Zr-Pt-Al compound Zr₂Pt₂Al in P4/mbm / r²SCAN / resistivity times mean free path along worst axis 24.1 ×10⁻¹⁶ Ω m²
La₂Pd₉Sb₃ (lanthanum palladium antimonide) in Cmcm / r²SCAN / resistivity times mean free path along worst axis 25.1 ×10⁻¹⁶ Ω m²